Calculated properties

orthorhombic CaB4O7 (Cmcm), under biaxial strain of +3.6% in the (001) plane by r²SCAN => cell length a 11.44 Å, b-axis length 7.170 Å, lattice parameter c 5.106 Å, mass density 3.099 g/cm3, average nearest-neighbor distance ⟨dNN⟩ 1.516 Å, smallest first-neighbour distance of boron 1.385 Å
tetragonal GaInNi6N (P4/nmm) by GGA-PBEsol => near-Fermi-level density of states (DOS, window half-width ≈ 0.4 eV) 0.625 states/eV per atom, energy relative to the F-43m ordering -16.56 meV/atom